DFT results

At the HSE06 level, a trivalent silicon defect bonded to three oxygen atoms near the SiO2/Si(001) interface in model 2 (2.6 Å into the amorphous SiO2 from interface 1, total charge 0, reaction: Si• + H2 → Si-H + H) (remark: one path at one site in one model; the reactants have a lower arrangement; this method missed its lab check) shows an energy of the initial state relative to the neutral dangling bond alone and H2 in the gas of 0.31 eV. At the HISS level, a Si DB (Si_3 back-bonded) near SiO2/Si0.75Ge0.25(001), with Si0.75Ge0.25 strained to Si (0.8 Å into the Si0.75Ge0.25 from interface 2, total charge 0, reaction: Si• + H2 → Si-H + H) (remark: one path at one site in one model; the released atom ends up bonded, not free; an end point may not be fully relaxed; the same calculation in HSE06 missed its lab check) shows an energy of the initial state relative to the neutral dangling bond alone and H2 in the gas of 0.26 eV, an energy of the transition state relative to the neutral dangling bond alone and H2 in the gas of 1.43 eV and a reaction energy from separated reactants to separated products of 1.10 eV. At the RPBE level, an unsaturated bond on a Si atom bonded to three C atoms, close to the interface of SiO2 on 4H-SiC(11-20) (0.8 Å into the 4H-SiC from interface 2, total charge 0, reaction: Si• + H2 → Si-H + H) (remark: one path at one site in one model; the H2 is bound to the site; the same calculation in HSE06 missed its lab check) shows an energy of the initial state relative to the neutral dangling bond alone and H2 in the gas of 1.46 eV, an energy of the transition state relative to the neutral dangling bond alone and H2 in the gas of 1.59 eV, an energy of the final state relative to the neutral dangling bond alone and H2 in the gas of 1.56 eV and a reaction energy from separated reactants to separated products of 1.16 eV.